First-principles data

GFN1-xTB (tight binding) run on Ge7Si6C3 (R3m, rhombohedral) finished: density of states N(E) averaged over approximately E_F ± 0.4 eV = 0.111 states/eV per atom
mBJ run on Hg2Mg5S4Se3 (R3m, rhombohedral) finished: average electron effective mass = 0.30 m_e
HSE03 run on PtAl3 (P63/mmc, hexagonal) (remark: doubtful) finished: density of states N(E) averaged over approximately E_F ± 0.2 eV = 0.327 states/eV per atom
PBEsol run on Ti5In4Ga (P4/mmm, tetragonal), uniaxial [110] strain of -1.5% finished: density of states N(E) averaged over approximately E_F ± 0.2 eV = 0.820 states/eV per atom, strain energy = 1.442 meV atom⁻¹, σ (uniaxial, tension positive) = -1.618 GPa